Computed values

a-Zr0.9Er0.1O1.95 gate dielectric on 4H-SiC; DFT-r2SCAN (remark: a learned potential made the glass); insulator mass density ρ 5.655 g/cm3; high-frequency dielectric constant of the insulator 4.422
a-Ta0.9Ga0.1O2.4 gate dielectric on GaN; DFT-r2SCAN (remark: a learned potential made the glass); insulator mass density ρ 6.617 g/cm3; high-frequency dielectric constant of the insulator 3.832
a-Mg0.8Al0.2O1.1 gate dielectric on GaN; DFT-r2SCAN (remark: a learned potential made the glass); insulator mass density ρ 2.866 g/cm3; high-frequency dielectric constant of the insulator 2.799
a-La0.5Ta0.5O1.71N0.19 gate dielectric on InGaAs2; DFT-r2SCAN (remark: a learned potential made the glass; this method failed its lab check); insulator mass density ρ 6.932 g/cm3; high-frequency dielectric constant of the insulator 4.232
a-Y0.8B0.2O1.09N0.27 gate dielectric on GaN; DFT-r2SCAN (remark: a learned potential made the glass); insulator mass density ρ 4.515 g/cm3; high-frequency dielectric constant of the insulator 3.847
a-Al0.6Ti0.4O1.7 gate dielectric on single-layer MoTe2; DFT-r2SCAN (remark: a learned potential made the glass; this method failed its lab check); insulator mass density ρ 3.096 g/cm3; high-frequency dielectric constant of the insulator 3.406
amorphous Ga0.5Ge0.5O1.5N0.17 on 4H-SiC; DFT-r2SCAN (remark: a learned potential made the glass); insulator mass density ρ 4.150 g/cm3
amorphous La0.6Mg0.4O1.3 on 4H-SiC; DFT-r2SCAN (remark: a learned potential made the glass); insulator mass density ρ 5.202 g/cm3; high-frequency dielectric constant of the insulator 3.801
a-Ta0.8Mg0.2O1.6N0.4 gate dielectric on GaN; DFT-r2SCAN (remark: a learned potential made the glass); insulator mass density ρ 7.190 g/cm3; high-frequency dielectric constant of the insulator 4.532
a-Ta0.8La0.2O1.97N0.22 gate dielectric on single-layer WSe2; DFT-r2SCAN (remark: a learned potential made the glass; this method failed its lab check); insulator mass density ρ 7.206 g/cm3; high-frequency dielectric constant of the insulator 4.262
a-B0.8Sc0.2O1.5 gate dielectric on Ge; DFT-r2SCAN (remark: a learned potential made the glass; this method failed its lab check); insulator mass density ρ 2.054 g/cm3; high-frequency dielectric constant of the insulator 2.388
amorphous Si0.6Al0.4O1.8 on monolayer MoSe2; DFT-r2SCAN (remark: a learned potential made the glass; this method failed its lab check); insulator mass density ρ 2.327 g/cm3; high-frequency dielectric constant of the insulator 2.228